Simulation summary

Formula  System  Method  Mean length of its Si-Si bonds to the surface (before the kick) [Å]  Si-Cl bond length within the group (before the kick) [Å]  net Bader charge on the group before the kick [e]
initially clean Si(100)-p(2×2) (asymmetric dimers) with 3.4 HCl/nm² added  recoil ejection of SiCl from the surface, 1.18 nm² cell, 0 K, initial velocity along the outward normal given to the whole SiCl unit, which is anchored by 3 Si-Si bonds and whose Si sits 1.95 Å below the top atom  r²SCAN  2.37  2.07  -0.12